DFT results

Calculations on a neutral Mo vacancy in Mo2CrN3 [P-6m2] (24-atom cell, from the pure elements) with DFT (PBEsol) yield an energy of formation of 0.69 eV.
With MACE-MPA-0 (machine-learned potential), we obtain for Ca4Sb2Se [P-6m2] a volume of 35.1 Å^3/atom.
With DFT (r2SCAN), we obtain for a neutral Hf vacancy (site 1 of 2) in Hf3CN2 [C2/m] (30-atom cell) an electronic density of states near the Fermi level (within about 0.4 eV) of 0.199 states/eV per atom.
Calculations on B20 CoGe [P2₁3] with hybrid DFT (HSE06) (remark: doubtful: the step to a band edge, which was taken from another method's bands, may not hold here) yield a calculated energy of the lowest unoccupied state relative to the highest occupied state of 0.000 eV.
With DFT (PBE), we obtain for neutral v_Sn (next to 4 Ge) in ordered Sn₀.₃Ge₀.₃Si₀.₄ [Cm] (30-atom supercell, elemental reference states) (remark: doubtful) an energy of formation of 1.56 eV.
With PBE+D3(BJ), we obtain for the (010) surface plane of GeSiC [Imm2] (d_slab = 5.1 Å) a vacuum work function of 5.07 eV.
With DFT (r2SCAN), we obtain for the (010) surface plane of NbVO₅ (niobium vanadium oxide) [Cm] (d_slab = 7.4 Å) an IP of 7.27 eV.
With DFT (PBEsol), we obtain for the (110) surface plane of NbP (niobium phosphide) [I4₁md] (d_slab = 12.9 Å) an average nearest-neighbor distance ⟨dNN⟩ of 2.476 Å, an extent of the slab's atomic coordinates along the surface normal of 11.81 Å and a closest atom–atom distance of 2.377 Å.
Calculations on the (11-20) surface of GaAlO3 [R-3] (4.9 Å film) with DFT (r2SCAN) yield an IP of 7.04 eV.
With DFT (r2SCAN), we obtain for the (100) surface of MnP-type CrP [Pnma] (10.6 Å film) (remark: doubtful: it includes the strain energy of another functional's geometry) a surface formation energy of 2.72 J m⁻².
Calculations on the (11-20) surface of CsCd4P3 [R-3m] (8.7 Å film) with DFT (r2SCAN) yield a surface formation energy of 0.44 J m⁻².
Calculations on a sheet of 3R-WS₂ [R3m] (2L) with PET-OMAD-S+D3(BJ) (machine-learned potential) yield a cleaving energy of 0.95 J m⁻².
With DFT (PBE), we obtain for a neutral Si vacancy (site 1 of 2) in GeSi3O8 [C2] (24-atom cell) a total spin magnetic moment of the cell of 3.999 μ_B and a largest atomic spin magnetic moment of 0.759 μ_B.
With PBE+D3(BJ), we obtain for ordered In₂S₁.₅Te₁.₅ [Cm] a formation energy per atom of -0.42 eV/atom.
Calculations on Si₄GeC₃ [P4̄3m] with SCAN (remark: doubtful) yield an electronic density of states near the Fermi level (within about 0.4 eV) of 0.098 states/eV per atom.
Calculations on the (001) surface plane of CrB-type CaSi (d_slab = 11.7 Å) with DFT (PBEsol) (remark: doubtful) yield an electronic density of states near the Fermi level (within about 0.2 eV) of 0.234 states/eV per atom.